{"compound": "lithium orthothioborate (Li3BS3)", "space_group": "Pnma", "system": "Be replacing B (Be_B), 1 in 4", "method": "GGA-PBEsol", "substitution energy E_sub [eV]": 0.7}
{"compound": "Al2GaB3N3P3", "space_group": "P-62m", "system": "Pb substituting for Al, 1 in 6", "method": "PBE+D3", "remark": "doubtful: it includes the strain energy of another functional's geometry", "substitution energy E_sub [eV]": 4.3}
{"compound": "K2MnPI", "space_group": "Ima2", "system": "neutral K interstitial, 30-atom cell", "method": "HSE", "remark": "not the ground state", "calculated widest gap in the density of states around E_F [eV]": 0.826, "calculated energy gap between occupied and unoccupied states [eV]": 0.826, "total spin moment per cell [Bohr magnetons]": 29, "maximum spin magnetic moment on a single atom [Bohr magnetons]": 4.234}
{"compound": "tantalum mononitride (TaN)", "space_group": "P-62m", "system": "(10-10) face, 6.0 Å film", "expt.": "TaN (phase not stated): work function = 4.3 eV (film, approximate, gate metal)", "method": "GGA-PBE", "work function φ [eV]": 3.7}
{"compound": "eta-AuSn4", "space_group": "Ccce", "system": "(001) surface, 6.5 Å film", "method": "optB88-vdW", "work function φ [eV]": 4.2}
{"compound": "Ge2NPO", "space_group": "Cc", "system": "(010) face, 6.2 Å film", "method": "GGA-PBEsol", "calculated E_g^dir [eV]": 1.301}
{"compound": "AuHgTeI", "space_group": "Pmma", "method": "PET-OMAD-S (machine-learned potential)", "highest Γ-point phonon frequency of the simulation cell [cm⁻¹]": 186.3}
{"compound": "dicobalt carbide (Co2C)", "space_group": "Pnnm", "system": "(100) face, 10.8 Å film", "method": "GGA-PBEsol", "calculated electronic band gap [eV]": 0.0}
{"compound": "AuCuCd2Pb2", "space_group": "F222", "system": "(110) face, 4.8 Å film", "method": "revPBE+D3(BJ)", "work function φ [eV]": 4.1}
{"compound": "TaMoS3Te", "space_group": "P3m1", "system": "neutral Ta interstitial, 24-atom cell, from the pure elements", "method": "PBE+D3(BJ)", "ΔE_f [eV]": -0.6}
{"compound": "indium(III) antimonide (InSb)", "space_group": "Pmmn", "system": "(010) face, 6.1 Å film", "expt.": "bulk InSb (zincblende, F-43m): band gap = 0.17 eV (300 K)", "method": "LDA", "calculated electronic band gap [eV]": 0.0}
{"compound": "W2MoSi6", "space_group": "C222", "system": "(001) surface, 19.8 Å film", "method": "GGA-PBE", "work function φ [eV]": 4.3}